Crystal; Space group; Functional; Remark; Result
PbMgSnS3; Imm2; revTPSS; doubtful: the gap is so narrow that the bands may be inverted; hole conductivity effective mass (directional harmonic mean) 0.341 mₑ
CaAg₂SnSe₄; I4̄; r2SCAN; doubtful; hole conductivity effective mass (directional harmonic mean) 0.816 mₑ
Rb₂CaCl₂Br₂; I4/mmm; PBEsol; -; "hole conductivity effective mass (directional harmonic mean) 2.079 mₑ; polycrystalline shear modulus in the Voigt-Reuss-Hill approximation 8.80 GPa; VRH Young's modulus 22.85 GPa; C11 45.43 GPa; C12 6.85 GPa"
Li₂InAlSe₄; I4̄; PBEsol; -; "hole conductivity effective mass (directional harmonic mean) 0.579 mₑ; polycrystalline shear modulus in the Voigt-Reuss-Hill approximation 15.04 GPa; VRH Young's modulus 39.62 GPa; C11 48.22 GPa; C12 25.86 GPa"
Na2Hg2TeSe; C2/m; r2SCAN+rVV10; -; "hole conductivity effective mass (directional harmonic mean) 0.516 mₑ; ΔH_mix relative to NaHgSe (C2/m) and NaHgTe (C2/m) 4.732 meV atom⁻¹"
In₂AlGaS₂Se₂; Pm; rVV10; -; "hole conductivity effective mass (directional harmonic mean) 0.212 mₑ; polycrystalline shear modulus in the Voigt-Reuss-Hill approximation 16.11 GPa; VRH Young's modulus 41.30 GPa; highest zone-center phonon frequency of the computed cell 367.9 cm-1; ΔH_mix relative to InGaSSe (Pm) and InAlSSe (Pm) 4.907 meV atom⁻¹; Poisson's ratio (Hill) 0.282"
In₂AlGaTe₄; Cm; MS0; -; hole conductivity effective mass (directional harmonic mean) 0.438 mₑ
Ti₂Si₃C₅; P3m1; GLLB-SC; -; hole conductivity effective mass (directional harmonic mean) 0.875 mₑ
HfV₂WO₁₀; P4; r2SCAN; doubtful; hole conductivity effective mass (directional harmonic mean) 0.589 mₑ
CsRbLi₂Te₂; P4mm; PBEsol; -; "hole conductivity effective mass (directional harmonic mean) 0.701 mₑ; polycrystalline shear modulus in the Voigt-Reuss-Hill approximation 10.09 GPa; VRH Young's modulus 25.50 GPa; C11 35.71 GPa; C12 8.52 GPa"
MgCu₂SiS₂Te₂; C2; WC; doubtful; hole conductivity effective mass (directional harmonic mean) 0.393 mₑ
Al₂GeS; I4̄2d; LDA; -; "hole conductivity effective mass (directional harmonic mean) 0.534 mₑ; polycrystalline shear modulus in the Voigt-Reuss-Hill approximation 35.91 GPa; VRH Young's modulus 91.71 GPa; C11 96.93 GPa; C12 56.79 GPa"